Calculated properties

1. D019 MoIr3, Zn replacing Ir (Zn_Ir), 1 out of 18: DFT (LDA) density of states within about 0.4 eV of the Fermi energy 0.664 states/eV per atom
2. Bi3 Se4 [R-3m, #166], I replacing Se (I_Se) (6-fold site), 1 out of 16: rMS-RPBEl density of states within about 0.4 eV of the Fermi energy 0.415 states/eV per atom
3. Ru4 Sc1 Ta2 V1 [P4/mmm, #123]: rMS-RPBEl density of states within about 0.4 eV of the Fermi energy 0.483 states/eV per atom, spin polarisation near the Fermi level 41.98 %, largest atomic spin magnetic moment 1.557 μ_B
4. C5 Ti8 [R-3m, #166], Pt replacing Ti (Pt_Ti) (3-fold site), 1 out of 16: SOGGA density of states within about 0.4 eV of the Fermi energy 0.539 states/eV per atom
5. Ni2 Si2 Ta1 [Fmmm, #69]: DFT-HSE06 density of states within about 0.4 eV of the Fermi energy 0.288 states/eV per atom
6. Al1 Mg1 Ni2 [Fm-3m, #225], neutral C interstitial defect (C_i), supercell size: 32 atoms: HISS density of states within about 0.4 eV of the Fermi energy 0.287 states/eV per atom
7. Mg2B [P-3m1], Ga substituting for B, 1 in 18: r²SCAN+SOC density of states within about 0.4 eV of the Fermi energy 0.291 states/eV per atom
8. Nb1 O1 [Pm-3m, #221], W replacing Nb (W_Nb), doped with 16.7% tungsten: DFT-HSE06 density of states within about 0.4 eV of the Fermi energy 0.329 states/eV per atom
9. As1 Sc5 Se4 [Immm, #71]: DFT-HSE06 density of states within about 0.4 eV of the Fermi energy 0.449 states/eV per atom
10. Ir2 Ta1 Zr1 [P4/mmm, #123]: AM05 density of states within about 0.4 eV of the Fermi energy 0.735 states/eV per atom
11. Cu1 Pd6 Zn2 [Fmmm, #69], neutral Cu on the Pd site (Cu_Pd) (next to 2 Cu, 8 Pd and 2 Zn), supercell size: 27 atoms: HSE12s density of states within about 0.4 eV of the Fermi energy 0.246 states/eV per atom
12. As1 In2 N1 [Pmc21, #26], neutral In vacancy (V_In) (site 2 of 2), supercell size: 32 atoms: DFT-PBEsol density of states within about 0.4 eV of the Fermi energy 0.231 states/eV per atom